[HSEsol] MgSc2Au4In, film with its surfaces parallel to the (11-20) planes, around 12 Å thick, {110} surface in the parent cubic setting: electronic DOS in a window of about ±0.2 eV centered on the Fermi energy = 0.404 states/eV per atom
[hybrid DFT (HSE06)] ZrSn2PtSe8 (C2): CBM effective mass = 0.65 m_e
[DFT (r2SCAN)] orthorhombic NbPdSi (Pnma), Pt on the Pd site, substituted fraction x = 1/8: electronic DOS in a window of about ±0.4 eV centered on the Fermi energy = 0.523 states/eV per atom
[r2SCAN+SOC] trigonal TiV3C2Ge2 (P3m1): electronic DOS in a window of about ±0.4 eV centered on the Fermi energy = 0.570 states/eV per atom
[DFT (LDA)] tetragonal TiNi2ZnAl4 (I4/mmm), Ta on the Ti site, substituted fraction x = 1/4 (remark: doubtful: it includes the strain energy of another functional's geometry): substitution energy E_sub = 0.34 eV
[DFT (r2SCAN)] rhombohedral InAl3P2As2 (R3m), Se on the P site (site 3 of 4), doped with 25% selenium: lattice parameter a = 4.012 Å, c = 81.37 Å, average bond length at the dopant site (4 nearest neighbors) = 2.688 Å, relative change in volume per atom = 2.925 %
[hybrid DFT (HSE06)] delafossite LaCuO2 (R-3m), Eu substituting for La, 25% Eu: computed gap between the highest occupied and lowest unoccupied levels = 2.313 eV, total spin magnetic moment of the cell = 6 Bohr magnetons, highest spin magnetic moment among all atomic sites = 5.994 Bohr magnetons
[DFT (LDA)] Ge2Si7C (Imm2): ΔEf = 0.22 eV atom⁻¹
[DFT (PBEsol)] triclinic Pb5ZnS5Te (P1), neutral H interstitial, pure-element reservoirs, 24-atom supercell: E_form = 0.72 eV
[WC] orthorhombic Ca2CdSb2 (010) surface (Pnma), film 9.2 angstroms in thickness (remark: doubtful: it includes the strain energy of another functional's geometry): specific surface energy = 0.89 J m-2
[MEAM (force field)] MnNi5 (Cmmm), (100) surface, 5.2 Å film: specific surface energy = 1.91 J m-2
[DFT (r2SCAN)] trigonal BaSrPd2P2 (P-3m1): mean atomic volume = 23.2 Å³ per atom